Compound	System	Theory	Remark	Result
abstraction reaction SiH2I2 + H → SiHI2 + H2 in the gas phase	-	transition-state theory with Eckart tunneling on CCSD(T)//ωB97X-D3(BJ)	this method's rates of abstraction were about tenfold off measurements; its basis overbinds saddles with such heavy atoms, so the barrier is probably too low	log₁₀ of the second-order rate constant (cm³ molecule⁻¹ s⁻¹) in the infinite-pressure limit at 100 °C -11.8; log₁₀ of the second-order rate constant (cm³ molecule⁻¹ s⁻¹) in the infinite-pressure limit at 200 °C -11.4; log₁₀ of the second-order rate constant (cm³ molecule⁻¹ s⁻¹) in the infinite-pressure limit at 300 °C -11.1; log₁₀ of the second-order rate constant (cm³ molecule⁻¹ s⁻¹) in the infinite-pressure limit at 400 °C -10.9
amorphous InGaZnO4	O atom (bonded to 2 Ga and 1 Zn; 3.50 Å from the defect) at an O vacancy holding two H (charge 0; as two H on metals; the missing O was bonded to 2 Ga and 1 Zn; nearest metals Ga at 1.9 Å, Zn at 2.1 Å, Ga at 2.5 Å, Ga at 3.1 Å and Zn at 3.4 Å)	LAK on r²SCAN geometries	such values missed their lab check; a learned potential made the glass	¹⁷O quadrupole coupling constant (C_Q) 3.80 MHz
gas-phase GaH2(PH3) fragmentation yielding GaH2 and PH3	-	PBE0-D3(BJ)//ωB97X-D3(BJ)	not checked against measurements	bond dissociation energy (BDE) at 0 K 0.55 eV
orthorhombic antipolar Hf0.5Zr0.5O2 (space group No. 61, Pbca) containing germanium on 6.25% of its cation sites	+1% biaxial strain relative to the polar phase's (001) plane, lowest-energy orientation for this phase, one Hf15Zr15Ge2O64 SQS cell	r²SCAN+rVV10	-	ECN(O) 3.3; mean bond length of oxygen atoms 2.127 angstrom